Simulation summary

InSiTe₃ in P3̄1m, no. 162, substitutional beryllium impurity at the tellurium site, substitution level 1/18
functional: HSE06+D3(BJ)
remark: doubtful: it includes the strain energy of another functional's geometry
substitution energy: 2.9 eV